Simulation summary

Formula, Space group, Case, Theory, Result
NaAlSe2, "I4/mcm, tetragonal", "(100) surface plane, 11.3-Å-thick slab", r2SCAN+D3(BJ)-ATM, CBM depth below vacuum 3.30 eV
Cd5ZnS4Se2, Pmm2, -, LDA, calculated widest DOS gap near the Fermi level E_F 0.656 eV; calculated energy of the lowest unoccupied state relative to the highest occupied state 0.656 eV